Crystal	Method	Remark	Result
PbS (100) (Fm-3m)/Te (10-10) (P3_121) junction	r2SCAN+rVV10	-	work of separation 0.36 J/m²; shortest distance across 3.28 Å; interface dipole -0.16 eV
NiZr on amorphous ZrO2	r2SCAN meta-GGA	a learned potential made the glass	work function of the parted electrode 3.490 eV; unrelaxed work of separation 3.519 J/m²